DFT results

1. BaPdGaSn [R3m]: r2SCAN formation energy -0.68 eV per atom
2. LiNpO$_{2}$(AsO$_{4}$) [P$\bar{1}$]: r2SCAN formation energy -2.30 eV per atom
3. Mn$_{4}$N$_{3}$ [I4/mmm]: r2SCAN formation energy -0.56 eV per atom
4. lead fluorapatite (Pb$_{5}$(PO$_{4}$)$_{3}$F): r2SCAN formation energy -2.12 eV per atom
5. K$_{2}$Tl$_{12}$O$_{7}$ [P$\bar{3}$]: r²SCAN+rVV10 formation energy -0.81 eV per atom
6. K$_{2}$AgVCl$_{6}$ [C2/m]: r²SCAN+U+rVV10 formation energy -1.63 eV per atom
7. LiTl$_{2}$CrBr$_{6}$ [P2$_{1}$/c]: r²SCAN+U+rVV10 formation energy -1.11 eV per atom
8. CsTlIn$_{2}$I$_{8}$ [R$\bar{3}$]: r²SCAN+rVV10 formation energy -0.85 eV per atom
9. CsSi [I4$_{1}$/acd]: r2SCAN formation energy -0.15 eV per atom
10. RhGe4 [P3121]: r2SCAN formation energy -0.13 eV per atom
11. BaMg4In2 [P42/mnm]: r2SCAN formation energy -0.26 eV per atom
12. Tl2SnVF6 [Pmmn]: r²SCAN+U formation energy -2.37 eV per atom
13. SrZrO3 [R-3]: r2SCAN formation energy -3.52 eV per atom; vs measured: SrZrO3 (Pnma): formation enthalpy = -1767.3 kJ/mol (298 K)
14. LaPtCu [P6$_{3}$/mmc]: r2SCAN formation energy -0.81 eV per atom
15. Ca$_{2}$AgSi [P2$_{1}$/m]: r2SCAN formation energy -0.40 eV per atom
16. NbRuPd [C2/m]: r2SCAN formation energy -0.28 eV per atom
17. K$_{4}$Ba$_{2}$GeSb$_{4}$ [Cc]: r²SCAN+rVV10 formation energy -0.77 eV per atom
18. ScIrZnGa [F-43m]: r2SCAN formation energy -0.67 eV per atom
19. LiRh$_{3}$Sn$_{5}$ [Pbcm]: r2SCAN formation energy -0.47 eV per atom
20. Pt$_{2}$CuSn [I4/mmm]: r2SCAN formation energy -0.36 eV per atom
21. Cu2ZnIrO6 [P1]: r²SCAN+U formation energy -0.92 eV per atom
22. C12H12AgCuN3O7 [P-1]: r²SCAN+rVV10 formation energy -0.26 eV per atom
23. Mn$_{4}$Pd$_{3}$Au$_{8}$ [P4/mmm]: r2SCAN formation energy -0.28 eV per atom
24. LaNi3PdGa [P2/m]: r2SCAN formation energy -0.53 eV per atom
25. fcc erbium(III) hydride: r2SCAN formation energy -0.64 eV per atom; vs measured: ErH3 (P-3c1): formation enthalpy = -58 kcal/mol (298 K)
26. C7H3NO4Pb [P21/c]: r²SCAN+rVV10 formation energy -0.55 eV per atom
27. CaZr3Rh4 [R-3m]: r2SCAN formation energy -0.74 eV per atom
28. AcI$_{2}$F [R3m]: r²SCAN+rVV10 formation energy -2.80 eV per atom
29. La2YPt2 [P4/mbm]: r2SCAN formation energy -1.04 eV per atom
30. CaZn$_{2}$Ge$_{2}$ [I4/mmm]: r2SCAN formation energy -0.37 eV per atom
31. Ir$_{3}$InAl$_{2}$ [P4/mmm]: r2SCAN formation energy -0.74 eV per atom
32. Sc2Mn12Si7 [P-6]: r2SCAN formation energy -0.40 eV per atom